According to MACE-MPA-0 (machine-learned potential), NbCo₃Al₂ in P4/mmm has a mean atomic volume of 12.6 Å³/atom.
According to PBEsol, Ni₆GaAl₅ in Cmmm has a mean atomic volume of 11.7 Å³/atom.